First-principles data

crystal, symmetry, method, result
ZrSn2TiTe8, C2/m, r²SCAN+D3(BJ), mean Zr–neighbor distance (6 nearest neighbors) 2.893 Å; mean Sn–neighbor distance (6 nearest neighbors) 2.967 Å
ZrNbSe3Te, Pm, r²SCAN+rVV10, mean Zr–neighbor distance (6 nearest neighbors) 2.727 Å
Hf3ZrNb2V2N8, P1, DFT-r2SCAN, mean Zr–neighbor distance (6 nearest neighbors) 2.239 Å
ZrMo3Hf2Ta2C4N4, C2/m, DFT-r2SCAN, mean Zr–neighbor distance (6 nearest neighbors) 2.259 Å; mean Mo–neighbor distance (6 nearest neighbors) 2.256 Å